{"compound": "C6H12Cl6N8O2P6", "space_group": "P-1", "method": "r²SCAN+SOC", "magnitude of the valence-band spin splitting [meV]": 0.00, "α (VB spin splitting) [eV Å]": 0.00, "spin-splitting energy ΔE (CB) [meV]": 0.00, "spin-splitting strength α in the conduction band [eV Å]": 0.00}
{"compound": "Mg3Sn2O7", "space_group": "Cmc21", "method": "HSE06", "computed lowest direct bandgap [eV]": 4.31, "computed E_gap with SO coupling [eV]": 4.24, "computed Eg^dir (with SOC) [eV]": 4.31}
{"compound": "BaRuAsF", "space_group": "P4/nmm, #129", "system": "Mössbauer hyperfine parameters of 99Ru", "method": "r2SCAN", "Ru Mössbauer isomer shift with respect to ruthenium metal [mm/s]": -0.51, "Ru Mössbauer quadrupole coupling constant e²qQ [mm/s]": 0.25, "principal EFG component Vzz at the Ru site [×10²¹ V/m²]": 3.18, "Ru quadrupolar asymmetry parameter ηQ": 0.00}
{"compound": "C11H14N2O5", "space_group": "P21", "method": "r²SCAN+rVV10 shifted to the HSE06 gap", "energy at which direct absorption first reaches 1 per micrometre [eV]": 4.83, "computed optical absorption onset relative to Eg [eV]": 0.08, "energy at which direct absorption first reaches 10 per micrometre [eV]": 4.83, "direct absorption coefficient at 589 nm [per μm]": 0.00, "photovoltaic efficiency limit of a 0.5 μm film from direct optical transitions [%]": 0.0}
{"compound": "Ca5Cu", "space_group": "C2/m, #12", "method": "r2SCAN", "formation energy per atom [eV/atom]": 0.03}
{"compound": "C10H16ClN", "space_group": "P21, #4", "method": "r²SCAN+rVV10 shifted to the HSE06 gap", "long-wavelength refractive index": 1.64, "optical permittivity ε_opt": 2.68, "n at 589 nm": 1.67, "Δn(λ → ∞)": 0.092, "birefringence (λ = 589 nm)": 0.103, "Abbe coefficient": 33}
{"compound": "Ba2Zn4Sn3Ge", "space_group": "P-4m2", "method": "r2SCAN", "imaginary part of the dielectric constant due to interband transitions at 0.5 eV": 38, "imaginary part of the dielectric constant due to interband transitions at 0.75 eV": 21, "imaginary part of the dielectric constant due to interband transitions at 1 eV": 11, "imaginary part of the dielectric constant due to interband transitions at 1.25 eV": 8.9, "imaginary part of the dielectric constant due to interband transitions at 1.5 eV": 14, "imaginary part of the dielectric constant due to interband transitions at 2 eV": 23}
{"compound": "SrMg2MnSe4", "space_group": "Cmcm", "method": "r2SCAN", "average Bader volume of Sr [Å3]": 19.4, "average Bader volume of Mg [Å3]": 6.5, "average Bader volume of Mn [Å3]": 13.1, "average Bader volume of Se [Å3]": 35.9}